Computed values

[HSE06 on r2SCAN geometries] InGaZnO4 in the amorphous state, Ga atom (bonded to 4 O; 3.99 Å from the defect) at an O vacancy (charge +2; the missing O was bonded to 2 In and 1 Ga; nearest metals In at 2.3 Å, Ga at 2.9 Å, In at 3.0 Å, Ga at 3.7 Å and Ga at 3.8 Å) (remark: such values missed their lab check; a learned potential made the glass): ⁷¹Ga quadrupole coupling constant (C_Q) = -16.3 MHz